Calculated properties

SnVS4 (space group P2/m), two-dimensional structure, 3-layer slab
functional: DFT (LDA)
net magnetization: 0.10 Bohr magnetons per atom

Al3AgLi2O6 (space group C2/m), point defect Li_Al⁰ (site 1 of 2), 36 atoms per supercell, pure elements as reference
functional: SevenNet-l3i5 (machine-learned potential)
E_f: 4.27 eV

Co2ReWP2 (1 0 0) (space group Pmn21), 7.6-Å-thick slab
functional: DFT-PBEsol
remark: doubtful: the average over energy may be far from the value at the Fermi level itself, and can even change the other way
DOS within ~0.2 eV of E_F: 0.942 states/eV per atom

rhombohedral MoS2
functional: GFN1-xTB (tight binding)
remark: doubtful: it relaxed to a cell whose proportions differ from the given one's by over 8%
computed VBM–CBM gap: 1.05 eV

BeZn3S3Se (space group R3m), (11-20) surface, 9.4 Å film
functional: DFT-PBEsol
E_vac − E_CBM: 3.50 eV

TaY2SbO8 (space group P2)
functional: MACE-MPA-0+D3(BJ) (machine-learned potential)
formation energy per atom: -3.06 eV/atom

Cu3SbSe4 (space group Fmm2)
functional: DFT-r2SCAN
a-axis lattice constant: 8.005 angstrom
unit-cell edge length b: 8.011 angstrom
c lattice constant: 11.30 angstrom
mass per unit volume: 5.758 g/cc
⟨d_NN⟩: 2.426 angstrom
average distance from Sb to its 4 nearest neighbors: 2.610 angstrom
lab value: Cu3SbSe4 (sphalerite): density 6 g/cm³ (experimental)

HPbOBr (space group Pnma)
functional: LAK
computed VBM–CBM gap: 3.81 eV

Li18Si3Ge5 (space group P3m1)
functional: DFT-PBE
mass per unit volume: 2.351 g/cc
⟨d_NN⟩: 2.572 angstrom
a-axis lattice constant: 4.446 angstrom
c lattice constant: 23.62 angstrom
average distance from Ge to its 11 nearest neighbors: 2.785 angstrom
average distance from Si to its 11 nearest neighbors: 2.781 angstrom

GaAl4InN6 (space group Pm)
functional: DFT-PBE
remark: doubtful
m_h* (harmonic average over directions): 0.718 m₀

ZnSiN2 (space group R3m), point defect C_N (next to 1 Si), ε_biaxial = -1.2%, strain plane (0001) in the ordered-cell basis, C doping level 7.14%
functional: DFT-PBEsol
total magnetic moment per cell: 0.907 μ_B
largest local magnetic moment (spin contribution): 0.180 μ_B

Ga3Fe (space group P42/mnm), point defect V_Fe⁰, 32-site supercell
functional: revPBE
remark: doubtful: the moment doesn't fit the electron count, so bands are partly filled on this k-mesh
computed gap between the highest occupied and lowest unoccupied levels: 0.000 eV

VTiSe2Te2 (space group Pm)
functional: PBE+D3(BJ)
average layer-to-layer distance: 6.202 angstrom

Be12Ti (space group I4/mmm)
functional: DFT-PBE
DOS within ~0.4 eV of E_F: 0.219 states/eV per atom

PbSi2Ge3 (space group I-4m2)
functional: DFT-PBE
average volume per atom: 25.2 A^3/atom

ordered Sn0.5Ge0.5Se0.5S0.5, two-dimensional structure
functional: rev-vdW-DF2
valence band maximum below the vacuum level: 4.95 eV